AgCuSn2 (P3m1) was studied in DFT-PBEsol, where its formation energy equals 0.15 eV atom⁻¹.
Within DFT (LDA), AlScIn2N4 (R-3m, rhombohedral) is found to have a formation energy of -0.91 eV atom⁻¹.
Within DFT-PBE, NaLi2Co3O6 (C2/m) is found to have a formation energy of -1.39 eV atom⁻¹.
Within optB88-vdW, Hf2CO (R-3m, rhombohedral) is found to have a formation energy of -1.97 eV atom⁻¹.
Within DFT-PBEsol, MoCo2Al (P4/mmm, tetragonal) is found to have a formation energy of -0.32 eV atom⁻¹.
Within rSCAN, B2 CaCd (Pm-3m) (remark: doubtful: it includes the strain energy of another functional's geometry) is found to have a formation energy of -0.36 eV atom⁻¹.
Within optB88-vdW, WSiC2 (P3m1) is found to have a formation energy of 0.20 eV atom⁻¹.
Within PET-OMAD-S (machine-learned potential), Ti2VC3 (I4/mmm) is found to have a formation energy of -0.81 eV atom⁻¹.
Within DFT (r2SCAN), TiAgIn2 (P3m1, trigonal) is found to have a formation energy of 0.10 eV atom⁻¹.
HfTi2CN2 (P-3m1) was studied in DFT-PBE, where its formation energy equals -1.56 eV atom⁻¹.
Within DFT (LDA), GaB2N2P (I-4m2) is found to have a formation energy of -0.53 eV atom⁻¹.
Within revTPSS, MgSnO2 (R3m, rhombohedral) (remark: doubtful: it includes the strain energy of another functional's geometry) is found to have a formation energy of -1.71 eV atom⁻¹.